{"compound": "orthorhombic BaRu2Ge2", "space_group": "Fddd", "method": "HSE06 with spin–orbit coupling", "intrinsic carrier concentration at 300 K [cm⁻³]": 2.6e+20, "intrinsic carrier concentration at 600 K [cm⁻³]": 3.5e+20, "intrinsic carrier concentration at 900 K [cm⁻³]": 4.8e+20}
{"compound": "spinel ZnSc2Se4", "system": "electrons as charge carriers", "method": "r²SCAN with spin–orbit coupling", "remark": "The undoped crystal's own electrons and holes change the coefficient by 10 μV/K or more up to 10¹⁸ per cm³ at 600 K and up to 10¹⁹ at 900 K, and the second set's often at heavier doping and lower temperature too. Those values hang on the gap, and on giving electrons and holes the same relaxation time. r2SCAN usually makes a gap too narrow. HSE06 gives these bands a gap of 0.85 eV", "Seebeck coefficient at 300 K and a carrier concentration of 1e+18 cm⁻³ [μV K⁻¹]": -308, "Seebeck coefficient at 300 K and a carrier concentration of 1e+19 cm⁻³ [μV K⁻¹]": -136, "Seebeck coefficient at 300 K and a carrier concentration of 1e+20 cm⁻³ [μV K⁻¹]": -41}
{"compound": "BiNi2FeO6", "space_group": "R3", "method": "HSE06", "high-frequency dielectric constant ε_∞": 5.78, "index of refraction (n)": 2.41, "linear birefringence": 0.052, "optical reflectivity at photon energies below E_g": 0.170, "electronic contribution to the polarizability [Å³ per formula unit]": 16.1}
{"compound": "monoclinic LuY3O6", "space_group": "C2", "method": "r²SCAN", "hull distance [meV per atom]": 2, "atomization energy per atom [eV atom⁻¹]": 7.24, "mass per unit volume [g/cm3]": 6.09}